An ordered monolayer of the thiol C12H26S (R-SH → RS* + H*, R = dodecyl, H* on a surface anion) on bare RuO2(110) surface was studied in rev-vdW-DF2 (remark: this kind of calculation missed its lab check; r2SCAN+rVV10's magnetism here may be an artefact; at one density or more, a packing that reacted further is lower, so the layer may not last; at one density or more, without spin, though the layer may be magnetic), where its grafting density giving the lowest per-molecule energy (of 2.55, 3.4 and 5.1) equals 2.55 molecules/nm².
Within BEEF-vdW on rev-vdW-DF2 geometries, an ordered monolayer of the phosphonic acid C11H23O3P (R-PO(OH)2 → RPO3H* + H*, R = undec-10-enyl, H* on a surface anion) on clean wz-ZnO(10-10) surface (remark: this kind of calculation missed its lab check; at one density or more, a proton has passed between the heads, so the equation gives their average form; at one density or more, protons moved, so the layer isn't quite the equation's product) is found to have a grafting density giving the lowest per-molecule energy (of 2.39, 2.98 and 3.98) of 2.98 molecules/nm².
Within optB88-vdW on rev-vdW-DF2 geometries, an ordered monolayer of the amine C12H27N (R-NH2 → RNH2*, R = dodecyl) on clean rutile SnO2 (110) surface (remark: this kind of calculation missed its lab check; sensitive to the slab's thickness; at one density or more, not every molecule is bonded to the surface) is found to have a grafting density giving the lowest per-molecule energy (of 2.33, 3.11 and 4.66) of 2.33 molecules/nm².
An ordered monolayer of the carboxylic acid C8H8O2 (R-COOH → RCOO* + H*, R = benzyl, H* on a surface anion) on bare Cu2O(111) surface was studied in r2SCAN+rVV10 on rev-vdW-DF2 geometries (remark: this kind of calculation missed its lab check; a non-stoichiometric surface may be more stable; at one density or more, not every molecule is bonded to the surface; at one density or more, protons moved, so the layer isn't quite the equation's product; at one density or more, includes a rearrangement of the surface), where its packing density with the lower energy per molecule (3.23 vs. 4.84) equals 3.23 molecules/nm².
Within rev-vdW-DF2, an ordered monolayer of the phosphonic acid C8H19O3P (R-PO(OH)2 → RPO3* + H2, R = octyl) on bare Rh(111) (remark: this kind of calculation missed its lab check) is found to have a grafting density giving the lowest per-molecule energy (of 3.22, 4.02 and 4.6) of 4.02 molecules/nm².
Within rev-vdW-DF2, an ordered monolayer of the amine C10H6F17N (R-NH2 → RNH2*, R = 1H,1H,2H,2H-perfluorodecyl) on bare GaN(10-10) surface (remark: this kind of calculation missed its lab check; at one density or more, protons moved, so the layer isn't quite the equation's product) is found to have a grafting density giving the lowest per-molecule energy (of 2.03, 2.43 and 3.04) of 2.03 molecules/nm².
Within BEEF-vdW on rev-vdW-DF2 geometries, an ordered monolayer of the thiol C11H25NS (R-SH → RS* + H*, R = 11-aminoundecyl, H* on a surface anion) on pristine anatase TiO2(101) (remark: this kind of calculation missed its lab check; at one density or more, protons moved, so the layer isn't quite the equation's product) is found to have a grafting density giving the lowest per-molecule energy (of 2.58, 3.45 and 5.17) of 2.58 molecules/nm².
An ordered monolayer of the sulfonic acid C8H18O3S (R-SO3H → RSO3* + H*, R = octyl, H* on a surface anion) on bare rutile GeO2(110) was studied in BEEF-vdW on rev-vdW-DF2 geometries (remark: this kind of calculation missed its lab check; sensitive to the slab's thickness; at one density or more, not every molecule is bonded to the surface), where its grafting density giving the lowest per-molecule energy (of 2.8, 3.74 and 4.2) equals 2.80 molecules/nm².
An ordered monolayer of the phosphonic acid C6H7O3P (R-PO(OH)2 → RPO3H* + ½ H2, R = phenyl) on clean Al(111) single-crystal surface was studied in BEEF-vdW on rev-vdW-DF2 geometries (remark: this kind of calculation missed its lab check), where its grafting density giving the lowest per-molecule energy (of 3.63, 4.15 and 4.84) equals 3.63 molecules/nm².
An ordered monolayer of the thiol C12H26S (R-SH → RS* + H*, R = dodecyl, H* on a surface anion) on unpassivated (010) face of β-Ga2O3 was studied in BEEF-vdW on rev-vdW-DF2 geometries (remark: this kind of calculation missed its lab check; at one density or more, includes a rearrangement of the surface), where its grafting density giving the lowest per-molecule energy (of 1.46, 2.91 and 4.37) equals 1.46 molecules/nm².
An ordered monolayer of the thiol C4H10S (R-SH → RS* + ½ H2, R = butyl) on clean θ-TaN(0001) slab terminated in Ta was studied in rev-vdW-DF2 (remark: this kind of calculation missed its lab check), where its grafting density giving the lowest per-molecule energy (of 3.84, 4.48 and 5.38) equals 4.48 molecules/nm².
Within BEEF-vdW on rev-vdW-DF2 geometries, an ordered monolayer of the carboxylic acid C9H18O2 (R-COOH → RCOO* + ½ H2, R = octyl) on bare Pd(111) (remark: this kind of calculation missed its lab check; r2SCAN+rVV10's magnetism here may be an artefact) is found to have a grafting density giving the lowest per-molecule energy (of 3.81, 4.36 and 5.09) of 3.81 molecules/nm².